When Sr2PBr [I41/amd] is calculated with optB88-vdW, the Debye temperature (elastic) is 259.0 K.
When Ra3Sr3SO5 [Cm] is calculated with GGA-PBEsol (remark: doubtful), the directionally averaged hole effective mass (harmonic mean) is 1.471 m_e.
We ran r²SCAN on ScTaO4 [I41md] (remark: without LO-TO splitting) and found that its highest phonon wavenumber at q = 0 (without LO–TO splitting) is 846 1/cm.
When 2H-NbSe2 [P63/mmc] (+4.5% biaxial strain in the (0001) plane, other dimensions held) is calculated with GFN1-xTB (tight binding), the electronic density of states near the Fermi level (within about 0.2 eV) is 1.657 states/eV per atom, the ΔE vs. the undeformed cell is 24.86 meV atom⁻¹ and the average in-plane normal stress (+ tensile, − compressive) is 4.363 GPa.
When Al5GaSn intermetallic [P4/mmm] (in the Mg5GaSn lattice) is calculated with r²SCAN+SOC, the electronic density of states near the Fermi level (within about 0.2 eV) is 0.436 states/eV per atom.
When magnesium mercury zinc sulfide (Mg2Hg2ZnS5) [R3m] is calculated with r²SCAN (remark: without LO-TO splitting), the highest phonon wavenumber at q = 0 (without LO–TO splitting) is 395 1/cm.
We ran PBEsol+SOC on B20 chromium monogermanide [P213] and found that its total magnetic moment per atom is 0.4 μ_B/atom.
We ran r²SCAN+SOC on CaAl2SiSn [P3m1] and found that its V/N is 24 Å3/atom.
We ran HSE on lead mercury sulfide (Pb4HgS5) [I4] and found that its V/N is 26 Å3/atom.
When SrZrSO6 [P312] (applied [11-20]–[0001] shear of +3.6%) is calculated with LDA, the ΔE vs. the undeformed cell is 2.308 meV atom⁻¹ and the tangential stress is 1.595 GPa.
We ran GGA-PBEsol on InAl2P2Sb [I-4m2] and found that its m_e* is 0.19 m_e.
We ran AM05 on Mn3WV8 intermetallic [P-4m2] (remark: doubtful: it includes the strain energy of another functional's geometry) and found that its alloy formation enthalpy from the Fd-3m parent compounds WV2 and MnV2 is 25.91 meV atom⁻¹.